At the LDA level, Co2Pt7 (space group Fmmm) shows an electronic density of states near the Fermi level (within about 0.2 eV) of 1.144 states/eV per atom, a spin polarisation near the Fermi level of -34.16 % and a maximum atom-resolved spin moment of 1.914 μ_B. At the r2SCAN+rVV10 level, CrSn4C5 (space group P3m1) shows an average volume per atom of 15.1 Å3/atom. At the r2SCAN+D3(BJ) level, ReSTe (space group P6₃mc, no. 186) shows a single-crystal elastic constant C33 of 58.67 GPa, a single-crystal elastic constant C44 of 16.73 GPa and a Poisson's ratio (Hill) of 0.269. At the MACE-MPA-0 (machine-learned potential) level, Cu₄Zn₂SiGeSe₄Te₄ (space group Amm2, no. 38) shows a formation energy from the elements of -0.28 eV atom⁻¹.